DFT results

compound; symmetry; case; method; remark; energy relative to the Pm ordering [meV per atom]
monoclinic HfMoO5; C2/m; Cm ordering, 86% unlike pairs; HSE06; doubtful: it includes the strain energy of another functional's geometry; -85.87
MoSeTe; Pmmn; -; r2SCAN; doubtful: it includes the strain energy of another functional's geometry; -10.67
Ga3AlAs4; Cm; Cm order with 46% unlike pairs; PET-OMat-S (machine-learned potential); -; 0.185
monoclinic GaAl3N4; Cc; -; PBEsol; -; -0.423